Computed values

PBEsol gives Au1 Zn2 (space group No. 139) (uniaxial ε_[110] = +2.25%, ε_⊥ = 0) (remark: without LO-TO splitting) a highest zone-center phonon of 172 cm-1.
LDA predicts that Ga1 In2 Sb3 (space group No. 44) (remark: without LO-TO splitting) has a highest zone-center phonon of 211 cm-1.